Simulation summary

Crystal & Symmetry & Case & Theory & Remark & Result \\
\hline
gaseous As(OEt)3 & - & name: triethoxyarsine & ωB97X-D3(BJ) & - & min. As-O distance (centre to ligand) 1.754 Å; center-to-ligand d$_{max}$(As–O) 1.786 Å; smallest oxygen–arsenic–oxygen angle 94 deg; θ$_{max}$(O–As–O) 101 deg \\
bare W(110) & - & surface W atom (bonded to 10 W, and to Mo of the adsorbate; 0.1 Å below the adsorbate-free surface's top heavy atom) beside intact adsorbed MoO2Cl2, coverage 0.88 per nm² & r²SCAN+rVV10 & partly dissociated, with a bond stretched by over 18%; at best metastable, as a reacted form is lower & shortest W–W bond length 2.64 Å; d$_{max}$(W–W) 3.19 Å; substrate–adsorbate bond distance d(W–Mo) 2.36 Å \\
cubic AlNi & Pm-3m & freestanding 1.07-nm-thick (111)-oriented thin film, 13 atomic layers, Al-terminated on both sides, ordered O adlayer of 7.1 atoms/nm² on the top surface, T = 300 K, transport along [10-1] & DFT (r2SCAN) & not checked against measurements & ballistic conductance per unit width G/W 7.40 G₀/nm; ballistic conductance per unit area 0.534 ×10¹⁵ S/m²; ballistic conductance per unit area normalised by its bulk value 0.520; conductivity ratio σ/σ$_{bulk}$ assuming equal, constant relaxation times 0.477; ballistic conductance ratio G/G$_{clean}$ (same crystallographic direction) 0.785 \\
amorphous In-Zn mixed oxide with a molar In-to-Zn ratio of 5:1 & - & O atom (neighbours In at 2.15 Å (which has 6 O), In at 2.18 Å (5 O), In at 2.20 Å (4 O), In at 2.56 Å (6 O); 3.33 Å from the defect) at an O vacancy (charge +1; the missing O was bonded to 3 In; nearest metals In at 2.1 Å, In at 2.5 Å, In at 2.6 Å, In at 3.1 Å and In at 3.3 Å) & HSE06 on r²SCAN geometries & not checked against measurements; a learned potential made the glass; it may ionize in a larger cell; this form is never the stable one in HSE06 & isotropic component of the ¹⁷O hyperfine tensor -82.0 MHz; ¹⁷O hyperfine tensor eigenvalue closest to zero -71.0 MHz; intermediate-magnitude ¹⁷O A-tensor principal component -72.0 MHz; largest-magnitude principal component of the oxygen-17 hyperfine interaction -102 MHz \\
gaseous ReO3(OMe) & - & name: methoxotrioxorhenium & r²SCAN-D4//ωB97X-D3(BJ) & not checked against measurements & vertical IP 11.28 eV; adiabatic ionisation potential (AIP) 11.01 eV; vertical first electron affinity 0.69 eV; adiabatic electron affinity 1.26 eV; vertical detachment energy of the anion 1.96 eV \\
gaseous HCl⁻ & - & doublet, in loosely held pieces, anion of: hydrogen chloride & ωB97X-D3(BJ) & the ion is at best metastable & net atomic charge of chlorine in the Hirshfeld scheme -0.77 e; net atomic charge of hydrogen in the Hirshfeld scheme -0.23 e; Hirshfeld atomic spin population of chlorine 0.28; Hirshfeld atomic spin population of hydrogen 0.72 \\
methylated amorphous SiO$_2$ with 2.8 Si-CH$_3$/nm² and 1.4 OH/nm² (model of SiOCH) & - & reaction Ru(tmm)(CO)3 → Ru(tmm)(CO)2* + CO (Ru(tmm)(CO)3 = tricarbonyl(trimethylenemethane)ruthenium) at a full inhibitor layer of HCOOH (bound by HCOOH + OH* → CHO2* + H2O; 1.4 per nm²), less one molecule per cell,, cell footprint 1.45 nm², gas pressure set to 10 Pa & transition-state theory on ωB97M-V//r²SCAN+rVV10 & not checked against measurements; one patch of a glass that a learned potential made; the slab may have a lower form; with estimated vibrations & Arrhenius activation energy of the gaseous product's desorption step, 250 °C 0.22 eV; log10 k in s⁻¹ for the product desorption step at 250 °C 11.9 \\
adatom of Au on free-standing monolayer MoS2 (2H) under 2% biaxial compression & - & - & r²SCAN+rVV10 & such values missed their lab check & ε(+/0) − E$_v$ 0.35 eV; E$_c$ − ε(+/0) 1.68 eV; ε(+1/0) − E$_{vac}$ -5.75 eV; ε(0/−) − E$_v$ 1.84 eV; E$_c$ − ε(0/−) 0.19 eV; ε(0/-1) − E$_{vac}$ -4.27 eV \\
surface reaction MoO$_2$I$_2$(ads) + H(ads) → MoO$_2$I(ads) + HI(ads) on Mo(321) & - & - & harmonic transition-state theory on rev-vdW-DF2 & this method missed its lab check on barriers; only an estimate, as no saddle converged & log10(k$_f$/s⁻¹) at 200 °C, per site at unit coverages -10.9; log10(k$_f$/s⁻¹) at 300 °C, per site at unit coverages -6.6; log10(k$_f$/s⁻¹) at 400 °C, per site at unit coverages -3.5 \\
Si & - & O–H complex (O$_\text{i}$–H$_\text{i}$), charge -1, Cs symmetry, local vibrational mode: the highest of 5, mainly a stretch of Si-H & HSE06 at r²SCAN's lattice & - & vibrational wavenumber in the harmonic approximation using a cell with 64 sites and a single k point 1367 cm^-1 \\
amorphous InGaZnO$_4$ with a surface OH density of 6.9 nm⁻² & - & surface O atom (bonded to 2 Zn, and to Si of the adsorbate; accepting an H bond from O; 0.8 Å below the adsorbate-free surface's top heavy atom) beside intact adsorbed SiF4, surface coverage 0.86 nm⁻² & HSE06 ΔSCF on r²SCAN+rVV10 geometries & its lab check passed, but had no case like this; one small patch, and a learned potential made the glass; the surface is metastable, as it has a lower form; a bond of the surface opens & BE(O 1s) relative to E$_{vac}$ of the surface prior to adsorption (single-line experimental calibration) 536.28 eV; ΔE$_B$(O 1s) relative to the substrate line 1.74 eV \\
Y$_2$O$_3$ (bixbyite), (111) surface, no adsorbates & - & reaction Y* + AlCl3(g) → [1 Al in Y's place]* + YCl3(g) at a top Y atom (originally bonded to 5 O), periodic surface cell, 1.94 nm² in area & HSE06-D3(BJ)//r²SCAN+rVV10 & not checked against measurements & ΔE$_{rxn}$ of the conversion 0.76 eV \\
amorphous In-Ga-Zn oxide (In:Ga:Zn = 5:1:3) & - & Zn atom (neighbours O at 1.93, 2.01, 2.09 and 2.17 Å; nearest metal Zn at 2.92 Å; 2.03 Å from the defect) at an O vacancy (charge +2; the missing O was bonded to 1 In, 1 Ga and 2 Zn; nearest metals Zn at 2.0 Å, Zn at 2.3 Å, In at 2.6 Å, Ga at 2.9 Å and Ga at 3.2 Å) & HSE06 on r²SCAN geometries & such values missed their lab check; a learned potential made the glass; includes a lasting rearrangement of the glass & ⁶⁷Zn quadrupolar coupling constant C_Q 48.4 MHz; electric-field-gradient (EFG) asymmetry η 0.49 \\
SiHF$_2$(a) → SiF$_2$(a) + H(a) on the Si-terminated (110) face of Mo$_3$Si & - & - & optB88-vdW//rev-vdW-DF2 & not checked against measurements & ΔE$_{rxn}$ (species adsorbed separately) 0.38 eV \\
gaseous Mo(HCOO)(OH)F2 & - & - & PBE0-D3(BJ)//ωB97X-D3(BJ) & the singlet is spin-contaminated, so the true gap may be twice this & singlet–triplet energy difference (singlet minus triplet) 38.1 kJ/mol \\
single Ti atom on S-deficient freestanding monolayer 1T-TiS$_2$, with a closest pair of S atoms removed from the top and bottom surfaces & - & - & rev-vdW-DF2 on r²SCAN+rVV10 geometries & not checked against measurements; the empty opening is metastable & activation energy for penetration of the sheet from its lowest-energy site 0.97 eV \\
the reaction N2H4* → NH2NH* + H* on Ru(0001) precovered with 0.6 cymene per nm² & - & 1.59 nm² cell, cymene: p-cymene & optB88-vdW//rev-vdW-DF2 & the same calculation in rev-vdW-DF2 missed its lab check on clean surfaces' barriers; the clean surface's cell may differ in width & transition-state energy relative to that on the clean surface, both referenced to the gas phase 0.21 eV \\
GaN & P63mc & wurtzite structure, in shear on (0001) along [1-100], other stresses relaxed & DFT (r2SCAN) & this method missed its lab check & ideal shear strength τ$_{max}$ (first peak of true stress vs. strain) 21.4 GPa; ideal-strength-to-shear-modulus ratio 0.221 \\
aqueous-phase scission of the Si-C linkage by HF$_2$⁻ in the Si(OSiH$_3$)$_2$(OH)-CH$_3$ cluster representing an organosilicate low-κ dielectric & - & 3 additional explicit water molecules, 1 M etchant, associative mechanism & B3LYP-D4/C-PCM & this method missed its lab check & ΔG at 25 °C from the lower to the upper of the two points defining the ωB97M-V barrier 186.2 kJ/mol \\
bimolecular gas-phase abstraction step H + Nb(CH$_3$)$_3$Cl$_2$ → Nb(CH$_3$)$_3$Cl + HCl & - & - & ωB97X-D3(BJ) & - & doublet TS entropy relative to isolated reactants (T = 298 K, p = 1 bar) -82.2 J/(mol K); vibrational zero-point component of Δ‡H on the doublet PES referenced to the separated reactants 2.8 kJ/mol \\
Rh_5 on clean monoclinic HfO$_2$(-111) & - & minimum-energy configuration found, non-reacted with the surface & r²SCAN+rVV10 & this method missed its lab check; rests on an intact structure that is metastable against reacting with the surface & E$_b$/n relative to isolated adatoms (positive = attractive) 1.20 eV; E$_{detach}$ (one atom to an isolated adatom) 1.83 eV \\
tetragonal PTa & I4$_1$md & freestanding NW (wire axis ∥ [110], D = 0.77 nm), longitudinal transport at 300 K, one 14-atom Ta$_7$P$_7$ unit per period & PBEsol + non-self-consistent spin-orbit coupling on rescaled r²SCAN geometries & not checked against measurements; partly reconstructed from the ideal cut & ballistic quantum conductance at ΔE$_F$ = -0.2 eV 2.28 G₀; ballistic quantum conductance at ΔE$_F$ = -0.1 eV 2.83 G₀; ballistic quantum conductance at ΔE$_F$ = +0.1 eV 2.01 G₀; ballistic quantum conductance at ΔE$_F$ = +0.2 eV 2.11 G₀ \\
3C-CSi & F-43m & Cl interstitial defect (Cl$_\text{i}$), defects of charge +1, ignoring scattering from mobile carriers & PBEsol (partly with r²SCAN force constants) + T-matrix and Boltzmann transport & the same calculation in r2SCAN missed its lab check on dopants that give free carriers; the defect's scattering is probably a little low; may not be converged in the phonon mesh; from a small supercell, whose images affect the defect strongly & lattice contribution to the thermal conductivity at 300 K with 1 × 10¹⁷ defects per cm³ 481 W/(m·K); κ$_L$ at 300 K with 1 × 10¹⁸ defects/cm³ 466 W/(m·K); phononic thermal conductivity at 300 K with 1 × 10¹⁹ defects per cubic centimetre 384 W/(m·K); lattice heat conductivity for 1 × 10²⁰ defects per cubic centimetre at 300 K 219 W/(m·K); lattice thermal conductivity κ$_L$ (300 K, 1e21 defects/cm³) 98.1 W/(m·K) \\
tetragonal Al$_3$Ti & I4/mmm & F interstitial defect (F$_\text{i}$), p(HF) = p(H$_2$) = 1 bar, assuming no compound formation & RPBE on rescaled r²SCAN geometries & not checked against measurements & log10 of the equilibrium concentration of dissolved F in atoms per host atom at 100 °C -26.8; log10 of the equilibrium concentration of dissolved F in atoms per host atom at 400 °C -16.7; log10 of the equilibrium concentration of dissolved F in atoms per host atom at 800 °C -12.0 \\
amorphous Si3N4 with 4.3 NH2 and 4.3 NH per nm², carrying the product of Mo(C6H6)2 → Mo(C6H6)* + C6H6 & - & H2 adsorbed, 1.16 nm² of surface per supercell & HSE06-D3(BJ)//r²SCAN+rVV10 & not checked against measurements; includes a rearrangement of the surface; one patch of a glass that a learned potential made; the adsorbed molecule has a nearly broken bond; the precursor's own reaction is doubtful; the slab has a lower form & molecular adsorption energy (negative if bound) -0.19 eV \\
amorphous Ta$_2$O$_5$ with a surface OH concentration of 4.7 per nm² & - & reaction O-H* + O-Hf(NMe2)3* → (O)2Hf(NMe2)2* + HNMe2 (later ligand exchange; following O-H* + Hf(NMe2)4 → O-Hf(NMe2)3* + HNMe2; the grafted Hf is bonded to one O and one OH of the surface), slab model with a 1.27 nm² lateral cell & HSE06-D3(BJ)//r²SCAN+rVV10 & not checked against measurements; one patch of a glass that a learned potential made; the initial surface has a lower form & reaction energy including product desorption 0.74 eV; overall reaction energy to separated products, best site found -0.17 eV; reaction energy, final state = products on the surface before desorption -1.09 eV \\
IrCl dissociation step (IrCl(a) → Ir(a) + Cl(a)) on Ir(111) with an existing iodine adlayer of 5.8 atoms/nm² & - & slab area 1.03 × 10⁻¹⁴ cm² per cell & r²SCAN+rVV10//rev-vdW-DF2 & the same calculation in rev-vdW-DF2 missed its lab check on clean surfaces' barriers & E$_a$ from the adsorbed reactant 0.47 eV; reverse barrier height, E$_b$,rev, from products at infinite separation on the surface 0.79 eV; transition-state energy relative to that on the clean surface, both referenced to the gas phase -0.27 eV \\
hexagonal N$_6$Ta$_5$ & P6$_3$/mcm & r2SCAN-optimized geometry & r²SCAN + Boltzmann transport with a constant mean free path & not checked against measurements & Δρ$_⊥$/ρ$_0$ (orbital, averaged over three axes, Bλ = 100 T·nm) 2.3 %; Δρ$_⊥$/ρ$_0$ (orbital, averaged over three axes, Bλ = 1000 T·nm) 39 %; orbital magnetoresistance with field parallel to current (average of three axes, B times mean free path = 100 T nm) 1.0 %; orbital magnetoresistance with field parallel to current (average of three axes, B times mean free path = 1000 T nm) 16 % \\
amorphous In-Ga-Zn-O (In:Ga:Zn = 3:1:2) & - & O atom (neighbours In at 2.11 Å (which has 4 O), In at 2.19 Å (6 O), In at 2.22 Å (6 O), In at 2.35 Å (6 O); 2.61 Å from the defect) at an O vacancy (charge +1; the missing O was bonded to 2 In and 1 Ga; nearest metals Ga at 1.7 Å, In at 2.2 Å, In at 2.4 Å, Ga at 3.2 Å and Zn at 3.4 Å) & HSE06 on r²SCAN geometries & not checked against measurements; a learned potential made the glass; it may ionize in a larger cell; this form is never the stable one in HSE06 & isotropic component of the ¹⁷O hyperfine tensor -84.0 MHz; ¹⁷O hyperfine tensor eigenvalue closest to zero -66.0 MHz; intermediate-magnitude ¹⁷O A-tensor principal component -67.0 MHz; largest-magnitude principal component of the oxygen-17 hyperfine interaction -118 MHz \\
amorphous Ga-Zn oxide (Ga:Zn = 1:2) & - & O atom (of a hydroxyl; neighbours Ga at 1.88 Å (which has 4 O), Zn at 1.99 Å (4 O); H at 0.989 Å; 0.99 Å from the defect) at interstitial H (charge +1; as a hydroxyl; nearest metals Ga at 2.4 Å, Zn at 2.4 Å, Zn at 2.4 Å, Zn at 2.7 Å and Zn at 2.9 Å) & HSE06 ΔSCF on r²SCAN geometries & a learned potential made the glass; includes a lasting rearrangement of the glass; without the cell's charged background, about 0.2 eV higher per unit of positive charge & O 1s chemical shift in binding energy, referenced to the average of all O sites in the defect-free film 1.13 eV \\
carbon dangling bond (three silicon neighbors) with added fluorine near the interface between SiO$_2$ and the polar faces of 4H-SiC & - & 0.9 Å deep in 4H-SiC, interface 2, C-face (000-1) 4H-SiC/SiO$_2$ & hybrid DFT (HSE06) & one site in one model; the site was built around H, so may be tight; a lower structure may be missing; not checked against measurements & fluorine binding energy (positive when bound, relative to the free atom) for a charge-conserving reaction at q = 0 3.33 eV; fluorine binding energy referenced to the isolated atom (ε$_F$ = E$_{VBM}$ of 4H-SiC, positive if favorable) 3.33 eV; F removal energy referenced to the free atom at E$_F$ = (E$_c$ + E$_v$)/2 of 4H-SiC (positive if bound) 3.33 eV; binding energy relative to an isolated F atom with the Fermi level at the conduction band minimum of 4H-SiC (positive = bound) 2.06 eV \\
the aqueous conversion of [Co(C2H6O7P2)(H2O)4]⁺ (octahedral, singlet, ligand bound by 2 phosphoryl O, protonated at alcohol O and phosphoryl O ×2) to [Co(C2H6O7P2)(H2O)3]⁺ (octahedral, quintet, ligand bound by 1 alcohol O and 2 phosphoryl O, protonated at phosphoryl O ×3) & - & balanced by liquid water; ligand, in any protonation state: 1-hydroxyethane-1,1-diphosphonate & r²SCAN-D4/SMD//B3LYP-D4 with no outer waters & not checked against measurements & standard Gibbs energy change (ΔG°, 25 °C) 31.4 kJ/mol \\